{"compound": "triclinic MoOICl3", "space_group": "P1", "method": "DFT-LDA", "remark": "doubtful: the cell and its end members may not have kept one structure", "MoOCl4–MoOI4 mixing energy (I4 endmembers as reference) [meV/atom]": 11.46}
{"compound": "triclinic MoOI2Cl2", "space_group": "P1", "method": "r2SCAN+rVV10", "remark": "doubtful: the cell and its end members may not have kept one structure", "MoOCl4–MoOI4 mixing energy (I4 endmembers as reference) [meV/atom]": -0.464}